With DFT-r2SCAN, we obtain for IrRaK2O4 (I-4m2) an average Bader volume of K of 18.5 Å³, an average Bader volume of Ra of 27.2 Å³, an average Bader volume of Ir of 20.4 Å³ and an average Bader volume of O of 15.3 Å³. With r2SCAN+rVV10, we obtain for Re2O4Cl5 (P-1) a formation energy of -1.25 eV/atom. Calculations on MnNa2Ge2Se6 (I4/mcm) with r2SCAN+rVV10 yield a ∂Eg/∂p of -50.2 meV/GPa, a calculated band-gap deformation potential dE_g/d ln V of 1.03 eV, a calculated aV (lowest direct gap) of 0.90 eV, a d ln M/d ln V of 0.05 and an incompressibility K of 20.6 GPa. Calculations on Co5Mn (P-62m) with DFT-r2SCAN yield a Drude plasma frequency of 5.92 eV, a root mean square (RMS) electron velocity on the Fermi surface of 4.65 ×10⁵ m/s, a resistivity–mean free path product (ρλ) of 8.95 ×10⁻¹⁶ Ω m², a plasma frequency along the direction where it is lowest of 5.63 eV, a largest principal plasma frequency of 6.06 eV and a product of resistivity and electron mean free path along the most favourable axis of 8.58 ×10⁻¹⁶ Ω m². With DFT-r2SCAN, we obtain for YbAuSi (Imm2) a DOS at the Fermi level (SOC included) of 1.14 per eV per atom. With DFT-r2SCAN, we obtain for GaCa5Ge2 (I4/mcm) an EFG Vzz (Ga) of -3.46 ×10²¹ V/m², an EFG asymmetry parameter η at the Ga site of 0.00, an absolute value of the nuclear quadrupole coupling constant of gallium of 14.3 MHz, a highest Ga NQR frequency of 7.16 MHz, an EFG Vzz (Ge) of 9.42 ×10²¹ V/m² and an EFG asymmetry parameter η at the Ge site of 0.83. Calculations on BaYPt10 (Pmmm) with DFT-r2SCAN yield a Drude plasma frequency of 4.60 eV, a root mean square (RMS) electron velocity on the Fermi surface of 4.77 ×10⁵ m/s, a resistivity–mean free path product (ρλ) of 12.0 ×10⁻¹⁶ Ω m², a plasma frequency along the direction where it is lowest of 3.93 eV, a largest principal plasma frequency of 5.59 eV and a product of resistivity and electron mean free path along the most favourable axis of 8.18 ×10⁻¹⁶ Ω m². With DFT-r2SCAN, we obtain for Mo2WNb (F-43m) an intensity reflection coefficient at 450 nm of 60 %, an intensity reflection coefficient at 550 nm of 58 %, an intensity reflection coefficient at 633 nm of 60 % and an intensity reflection coefficient at 650 nm of 61 %. Calculations on Co3Zr4Si (Pm) with DFT-r2SCAN yield a magnetization of 0.048 T and an electron spin polarisation at εF of -9 %. Calculations on NbCaLi2F8 (I-4) with DFT-r2SCAN yield an absolute value of the nuclear quadrupole coupling constant of niobium of 105 MHz and a highest Nb NQR frequency of 17.6 MHz. With DFT-r2SCAN, we obtain for Ga3Ni2La (Cmcm) an average net Bader charge per La atom of 1.37 e, an average net Bader charge per Ni atom of -0.48 e and an average net Bader charge per Ga atom of -0.13 e. Calculations on Na2HgHF6 (Pnnm) with DFT-r2SCAN yield a c-axis electron effective mass of 11 m_e, a me*[010] of 29 m_e and an effective mass of electrons along the crystallographic a axis of 48 m_e. With DFT-r2SCAN, we obtain for CmSiBO5 (P3_1) an absolute local spin moment on curium including SOC of 6.29 μB and a net spin magnetic moment including spin–orbit interaction of 2.28 μB per formula unit. Calculations on ZnCrY2As2O2 (P-4m2) with DFT-r2SCAN yield a 4d-projected local density of states at the Fermi level per eV per yttrium atom of 0.038, a 3d-projected local density of states at the Fermi level per eV per chromium atom of 0.62, a 3d-projected local density of states at the Fermi level per eV per zinc atom of 0.008, a 4s-projected local density of states at the Fermi level per eV per arsenic atom of 0.010, a 4p-projected local density of states at the Fermi level per eV per arsenic atom of 0.27 and a 2p-projected local density of states at the Fermi level per eV per oxygen atom of 0.014. With DFT-r2SCAN, we obtain for Sn4Au4Zr3 (I-42m) a B/G ratio of 2.44, a longitudinal sound velocity of 4.07 km s⁻¹, a sound velocity vT (shear mode) of 2.10 km s⁻¹, a mean sound velocity vm of 2.35 km s⁻¹, a TD of 241 K and an amorphous limit of the lattice thermal conductivity of 0.55 W/m·K. Calculations on In2Ir3Ta (P4/mmm) with DFT-r2SCAN yield a n(In 5p) per atom summed over filled states of 2.2 and a DOS-weighted average of E − EF over occupied In 5p states of -4.66 eV. Calculations on C12H18Cd3N12O2S4 (P-1) with r2SCAN+rVV10 yield a n(N 2p) per atom summed over filled states of 3.3, a centroid of the occupied N 2p PDOS (E_VBM = 0) of -5.01 eV, a n(H 1s) per atom summed over filled states of 0.6, a centroid of the occupied H 1s PDOS (E_VBM = 0) of -6.32 eV, a n(S 3p) per atom summed over filled states of 4.5 and a centroid of the occupied S 3p PDOS (E_VBM = 0) of -1.88 eV. With DFT-r2SCAN, we obtain for Pd3Se4 (Fd-3m) (remark: metallic, and in good metals electrons carry most of the heat) an electronic thermal conductivity LσT at room temperature (Wiedemann–Franz) of 13 W/m·K, a B/G ratio of 5.94, a longitudinal sound velocity of 4.05 km s⁻¹, a sound velocity vT (shear mode) of 1.50 km s⁻¹, a mean sound velocity vm of 1.70 km s⁻¹, a TD of 184 K and an amorphous limit of the lattice thermal conductivity of 0.52 W/m·K. With DFT-r2SCAN, we obtain for Rh6InGa5 (Cmmm) a L* value of 74, an a* coordinate in CIELAB color space of -4, a b* of 0.00 and a C*ab of 4. With r2SCAN+U, we obtain for MoV2F8 (C2/m) a V–F nearest-neighbor distance of 1.93 angstrom and a Mo–F nearest-neighbor distance of 2.06 angstrom. With r2SCAN+U shifted to the HSE06 gap, we obtain for CoCa2SbO6 (P2_1/c) a photon energy at which the direct absorption coefficient reaches 1 μm⁻¹ of 3.08 eV, a calculated excess of the optical onset over the energy gap of 0.21 eV, a photon energy at which the direct absorption coefficient reaches 10 μm⁻¹ of 3.28 eV, an α_dir(589 nm) of 0.00 per μm and a maximum theoretical PV efficiency for a 0.5-micrometer-thick absorber (direct absorption only) of 4.1 %. Calculations on ULi2Cs3Br9 (P-3m1) with r2SCAN+U shifted to the HSE06 gap yield a static refractive index n(0) of 1.75, an ε∞ of 3.05, a refractive index at 589 nm of 1.78, a Δn (long-wavelength limit) of 0.002, a 589 nm birefringence of 0.003 and a reciprocal dispersive power of 28. Calculations on PuYLi2Te4 (P2/m) with r2SCAN+rVV10 yield an electron effective mass m* of 9.50 m_e. With r2SCAN shifted to the HSE06 gap, we obtain for pyrochlore Ru2Dy2O7 (remark: 4f levels left out) a static refractive index n(0) of 2.57, an ε∞ of 6.63, a refractive index at 589 nm of 2.90, a photon energy at which the direct absorption coefficient reaches 1 μm⁻¹ of 1.86 eV, a calculated excess of the optical onset over the energy gap of 0.29 eV and a photon energy at which the direct absorption coefficient reaches 10 μm⁻¹ of 2.04 eV. Calculations on W7V2 (P-3m1) with DFT-r2SCAN yield a DOS at the Fermi level (SOC included) of 0.37 per eV per atom and a cohesive energy per atom with spin-orbit coupling (SOC) of 7.02 eV/atom. Calculations on Ti2Rh9Cu (P4/mmm) with DFT-r2SCAN yield a 3d-projected local density of states at the Fermi level per eV per titanium atom of 0.51, a 4d-projected local density of states at the Fermi level per eV per rhodium atom of 0.78 and a 3d-projected local density of states at the Fermi level per eV per copper atom of 0.25. With DFT-HSE06, we obtain for HfSrO3 (P4mm) a calculated band-gap energy of 5.36 eV. As measured, HfSrO3 (cubic perovskite, Pm-3m) has a band gap of 6.1 eV. With DFT-r2SCAN, we obtain for Y3DyN4 (Pm-3m) an electron effective mass m* of 0.22 m_e. Calculations on SnIr2Nb2Si (Pm) with DFT-r2SCAN yield an average Bader volume of Nb of 14.3 Å³, an average Bader volume of Ir of 23.8 Å³, an average Bader volume of Sn of 19.7 Å³ and an average Bader volume of Si of 15.6 Å³. With r2SCAN+rVV10, we obtain for InTlSiS4 (Pnma) a formation energy of -0.73 eV/atom. With DFT-r2SCAN, we obtain for TiPd5Au4 (C2/m) an Im ε_inter at ħω = 0.5 eV of 65, an Im ε_inter at ħω = 0.75 eV of 66, an Im ε_inter at ħω = 1 eV of 70, an Im ε_inter at ħω = 1.25 eV of 56, an Im ε_inter at ħω = 1.5 eV of 44 and an Im ε_inter at ħω = 2 eV of 23. Calculations on Rh2MgO4 (Pnma) with DFT-r2SCAN yield a formation energy of -1.44 eV/atom.